We ran DFT (PBEsol) on a cobalt substitutional on gallium in Mo2GaC MAX phase [P6_3/mmc] (substituted fraction x = 1/8) and found that its substitution energy is 1.52 eV. When a selenium substitutional on vanadium in CaV2O5 [Pmmn] (substituted fraction x = 1/8) is calculated with hybrid DFT (HSE06) (remark: doubtful: it includes the strain energy of another functional's geometry), the substitution energy is 7.42 eV. When a manganese substitutional on ruthenium in RuSn2 [I4/mcm] (substituted fraction x = 1/8) is calculated with DFT (PBEsol), the substitution energy is 0.28 eV. We ran MACE-MPA-0 (machine-learned potential) on Bi substituting for Sb in Sr3SbBr3 [Pm-3m] (1 in 4) and found that its substitution energy is 0.46 eV. We ran DFT (r2SCAN) on a titanium substitutional on zirconium (8-fold site) in Zr5Pb3 [P6_3/mcm] (substituted fraction x = 1/20) and found that its substitution energy is 0.29 eV. We ran DFT (r2SCAN) on a zirconium substitutional on titanium in Ti3NbN4 [Pm-3m] (substituted fraction x = 1/12) and found that its substitution energy is 0.28 eV. We ran PET-OMat-S (machine-learned potential) on a titanium substitutional on vanadium in Mg2VRh5B2 [P4/mbm] (substituted fraction x = 1/4) and found that its substitution energy is -1.10 eV. When Ta substituting for Cu in L12 AuCu3 [Pm-3m] (1 in 24) is calculated with PET-OMAD-S (machine-learned potential), the substitution energy is 0.63 eV. When Cu substituting for Pd (site 1 of 4) in Pd9Au2Zn [P4/mmm] (1 in 18) is calculated with DFT (r2SCAN), the substitution energy is -0.14 eV. We ran DFT (PBEsol) on a chromium substitutional on yttrium in rocksalt yttrium(III) nitride [Fm-3m] (substituted fraction x = 1/16) and found that its substitution energy is 4.07 eV. We ran PET-OMat-S (machine-learned potential) on Nb substituting for Sn in MgSc6SnN8 [P-42m] (1 in 4) and found that its substitution energy is -2.93 eV. When a vanadium substitutional on manganese in Mn3Al9Si [P6_3/mmc] (substituted fraction x = 1/6) is calculated with MACE-MPA-0 (machine-learned potential), the substitution energy is 0.47 eV.